* thorium antimonide (ThSb$_2$) (space group P4/nmm, tetragonal), +1.5% biaxial strain in the (110) plane: DFT-PBEsol softest optical mode frequency at q = 0 (negative if unstable) 46.71 cm^-1